Within r2SCAN+rVV10, the ligand transfer F* + BCl3 → Cl* + BFCl2, which hands Cl to a top Hf atom (originally bonded to 6 F; already with 2 Cl in place of as many F) on HfF4(100) (1.52 nm² cell) (remark: other bonds change too) is found to have a length of the new Cl-Hf bond in the product of 2.37 Å.